| Formula | Space group | Case | Method | Lowest Γ-point phonon frequency excluding acoustic modes (imaginary reported as negative) [cm-1] |
|---|---|---|---|---|
| YAl2BP4 | Imm2, #44 | - | MACE-MPA-0 (machine-learned potential) | -64.30 |
| Ir2PtAl3 | Cmmm, #65 | - | MACE-MPA-0 (machine-learned potential) | 72.84 |
| alpha-NbO2 | I41/a | -0.5% biaxial strain in the (001) plane | HSE06 | 74.43 |
| LuSeCl | Pmmn, #59 | - | rev-vdW-DF2 | 54.32 |
| SrMgPt4Sn2 | R-3m, #166 | - | SevenNet-l3i5 (machine-learned potential) | 38.79 |
| C15H10O2 | P-1, #2 | at 0.5 GPa | PET-OMat-S+D3(BJ) (machine-learned potential) | 46.60 |
| Ni7Ge3Si | P-6m2, #187 | - | SevenNet-l3i5 (machine-learned potential) | 50.45 |
| NbW4Mo2 | Cm, #8 | - | SevenNet-0 (machine-learned potential) | 47.67 |
| Ta4Mo | R-3m | - | HSE06 | 121.7 |
| KAg2TlSe2 | P-3m1 | - | PET-OMat-S (machine-learned potential) | 37.69 |
| ZrRhPdPt | Pmmm | - | PET-OMat-S (machine-learned potential) | 125.7 |
| HfVS2Se2 | P-3m1, #164 | - | r2SCAN+rVV10 | 26.15 |